DFT results

crystal; symmetry; system; theory; remark; result; measured
La₂LuScO₆; P-6m2, no. 187; -; SevenNet-0 (machine-learned potential); -; "shear modulus (VRH average) 36.06 GPa; VRH Young's modulus 97.70 GPa; elastic tensor component C11 145.9 GPa; elastic tensor component C12 95.82 GPa; elastic tensor component C13 57.24 GPa; elastic tensor component C33 327.3 GPa"; -
Fe5Mn6Ge; Immm; -; PET-OMat-S (machine-learned potential); -; average volume per atom 11.5 Å^3/atom; -
CaNi₂Pd₂Pb₆; Amm2, no. 38; -; PET-OMat-S (machine-learned potential); -; average volume per atom 23.3 Å^3/atom; -
NaAuS₂; C2/m, no. 12; -; MACE-MPA-0 (machine-learned potential); -; bulk modulus 31 GPa; -
LaReIn5; P4/mmm; -; TM; -; average volume per atom 24.0 Å^3/atom; -
ThCu₂P₂; P-3m1, no. 164; -; r²SCAN; doubtful: the result may have an error that comes from the set-up or the analysis; bulk modulus 104 GPa; -
Co₂NiIn₂; R3m, no. 160; -; GGA-PBEsol; -; lowest Γ-point phonon frequency excluding acoustic modes (imaginary reported as negative) 100.1 cm⁻¹; -
Co₂Ge; Pnma, no. 62; [010] axis strained uniaxially by -0.8%; PBEsol+DMFT; -; "largest screened d-shell local moment in the paramagnetic phase 0.332 μB; largest instantaneous d-shell moment m_inst 1.432 μB; mass enhancement m*/m 1.634"; -
LiNi5; R32; no spin; WC; -; density of states within about 0.4 eV of the Fermi energy 1.948 states/eV per atom; -
Ba₅As₂OSe; P4/mmm, no. 123; -; MACE-MPA-0 (machine-learned potential); -; average volume per atom 35.3 Å^3/atom; -
MnGaAl; P4₂/mmc, no. 131; -; r²SCAN+SOC; -; magnetic moment per atom 0.67 μB per atom; -
Co₇RhNi₂; P3m1, no. 156; -; SevenNet-l3i5 (machine-learned potential); -; bulk modulus 205 GPa; -
ordered K₀.₅Na₀.₅Sr₀.₅Ca₀.₅I₃; R3, no. 146; [11-20] axis strained uniaxially by -1%; GGA-PBEsol; -; "cell length a 8.242 angstrom; lattice parameter c 21.71 angstrom; mass density 3.736 g cm⁻³; mean nearest-neighbour distance 3.161 angstrom; shortest bond length from K to its first coordination sphere 3.380 angstrom; first-shell K bond distance (max.) 3.571 angstrom"; -
C₂As₂F₁₂N₂Te₄; P2₁/c, no. 14; 1 GPa; MS0; -; calculated min. direct gap 1.679 eV; -
Sr₄Rh₃P; Pmm2, no. 25; -; rMS-RPBEl; -; average volume per atom 28.0 Å^3/atom; -
Cd4Mg6TeS3Se6; Pm; -; MACE-MPA-0 (machine-learned potential); -; bulk modulus 45 GPa; -
CsInBiH; P3m1, no. 156; -2% equibiaxial strain in (0001); HSE; -; "cell length a 4.690 angstrom; lattice parameter c 6.939 angstrom; mass density 5.750 g cm⁻³; mean nearest-neighbour distance 2.372 angstrom; shortest bond length from H to its first coordination sphere 1.828 angstrom; first-shell H bond distance (max.) 1.828 angstrom"; -
ZnIn₂GeAs₄; I-42m, no. 121; -; GGA-PBEsol; -; "mass density 5.479 g cm⁻³; mean nearest-neighbour distance 2.503 angstrom; cell length a 5.870 angstrom; lattice parameter c 11.74 angstrom; average distance from the Ge site to its 4 nearest neighbors 2.462 angstrom"; -
Pt₅Ag₃; R-3m, no. 166; -; EAM (force field); -; lowest Γ-point phonon frequency excluding acoustic modes (imaginary reported as negative) 67.84 cm⁻¹; -
Zr3HfSe2Te6; P2/m; -1.2% biaxial strain in the (010) plane; rev-vdW-DF2; -; average volume per atom 28.2 Å^3/atom; -
Ag₂SiTe₃; Imm2, no. 44; [100] axis strained uniaxially by -0.75%; r²SCAN; -; first-shell Te bond distance (max.) 2.797 angstrom; -
InNbCN; P-6m2; -; PET-MAD-S 1.6 (machine-learned potential); -; bulk modulus 230 GPa; -
cubic BaTiO3; Pm-3m; -; r²SCAN+D3(BJ)-ATM; -; "lowest Γ-point phonon frequency excluding acoustic modes (imaginary reported as negative) -213.1 cm⁻¹; average high-frequency dielectric constant 6.034; direction-averaged n(0) 2.456; n_e − n_o 0.000"; "refractive index = 2.42 (cubic, paraelectric phase at the Curie point); BaTiO3 (P4mm): electronic permittivity = 5.8 (from n squared); BaTiO3 (tetragonal, P4mm): size of the birefringence = 0.072 (single crystal, at 546.1 nm)"
YNi₃Al₂; Cmmm, no. 65; -; BLYP; doubtful: it includes the strain energy of another functional's geometry; formation energy per atom -0.62 eV/atom; -